DFT results

MS1 run on Al3Au2Hf2IrZr (Amm2), Nb_Zr defect, 1 in 4 finished: density of electronic states g(E) within roughly 0.4 eV on either side of the Fermi level = 0.501 states/eV per atom
HISS+SOC run on (001)-oriented CuSn2 surface (Pnma), 11.7 Å film finished: calculated band gap Eg = 0.00 eV
HISS run on (110)-oriented FH4Na5 surface (C2/m), 9.5 Å film finished: calculated band gap Eg = 4.11 eV
vdW-DF-cx run on PtBi2 (Pnnm), (110) surface, 8.6 Å film finished: vacuum work function = 4.14 eV
r2SCAN+D3(BJ) run on S2Se2SnZr (P-1), Ga_Sn defect, 1 in 4 finished: substitution energy = 0.54 eV
OFR2 run on Y4IrSi7 (P-6m2), middle pair (remark: doubtful) finished: density of electronic states g(E) within roughly 0.4 eV on either side of the Fermi level = 0.361 states/eV per atom
GGA-PBEsol run on (110)-oriented ordered Hf1.5Zr0.5Rh surface (P4/mmm), 6.9 Å film finished: calculated band gap Eg = 0.00 eV
GGA-PBEsol run on hexagonal FeGe (P6/mmm), Re substituting for Ge (site 2 of 2), 1 in 18 finished: unit-cell parameter a = 4.891 angstrom, length of lattice vector c = 3.996 angstrom, mean dopant-site bond length (CN = 6) = 2.495 angstrom, relative change in volume per atom = 0.256 %
HSE06 hybrid DFT run on AlAsIn2N2 (P3m1), Si_As defect, 1 in 4 finished: density of electronic states g(E) within roughly 0.4 eV on either side of the Fermi level = 0.098 states/eV per atom
mBEEF run on TaNiP (Pnma) finished: density of electronic states g(E) within roughly 0.4 eV on either side of the Fermi level = 0.315 states/eV per atom
r2SCAN meta-GGA run on ordered Nb2MoSi0.5Ge1.5 (Amm2) finished: avg. distance from Ge to its 9 NNs = 2.650 angstrom
r2SCAN+D3(BJ) run on S2Sb2Te (R3m), 2D slab, 2 layers finished: average nearest-neighbor distance ⟨dNN⟩ = 2.818 angstrom, vertical height h between the lowest and highest atoms = 16.26 angstrom, avg. interlayer spacing = 9.628 angstrom
r2SCAN meta-GGA run on Co4Ga3Ge (P4/mmm), (110) surface, 6.0 Å film finished: density of electronic states g(E) within roughly 0.2 eV on either side of the Fermi level = 0.562 states/eV per atom, near-EF spin polarization = -11.01 %, maximum local spin moment = 0.917 Bohr magnetons
PET-OMat-S (machine-learned potential) run on CdCuGaHgSe4 (C2) finished: volume = 26.2 Å³ per atom
r2SCAN meta-GGA run on Nb3Ru4Al (P4/mmm), (110) surface, 8.7 Å film (remark: doubtful) finished: density of electronic states g(E) within roughly 0.2 eV on either side of the Fermi level = 0.514 states/eV per atom
optB88-vdW run on ScZn2 (P63/mmc), Cd substituting for Zn (6-fold site), 1 in 24 finished: density of electronic states g(E) within roughly 0.4 eV on either side of the Fermi level = 0.893 states/eV per atom
HSE06 hybrid DFT run on O6SbSr2Y (P21/c) finished: calculated largest energy gap near the Fermi level = 5.851 eV, calculated occupied-unoccupied gap = 5.851 eV
GGA-PBEsol run on (110)-oriented Mg5O6Zn surface (P-4m2), 4.0 Å film finished: calculated smallest direct gap = 1.577 eV
r2SCAN+D3(BJ)-ATM+SOC run on GeILa (P-3m1) finished: calculated band gap Eg = 0.00 eV
r2SCAN+rVV10 run on Sr2AuSb (Fm-3m) finished: volume = 30.0 Å³ per atom
rVV10 run on S2Se4Zr3 (P3m1), Sb_Se defect (site 4 of 4), 1 in 16 (remark: doubtful: the moment doesn't fit the electron count, so bands are partly filled on this k-mesh) finished: calculated occupied-unoccupied gap = 0.000 eV
GGA-PBEsol run on (11-20)-oriented AgCoH6K2 surface (P-3m1), 8.4 Å film finished: ionisation energy = 3.56 eV
GGA-PBEsol run on In3La2MgZn4 (C222), Pb_In defect (4-fold site), 1 in 9 finished: density of electronic states g(E) within roughly 0.4 eV on either side of the Fermi level = 0.371 states/eV per atom
r2SCAN meta-GGA run on Rh5Ru7 (P-6m2), Au_Rh defect (next to 9 Rh and 3 Ru), 20% Au finished: density of electronic states g(E) within roughly 0.4 eV on either side of the Fermi level = 1.011 states/eV per atom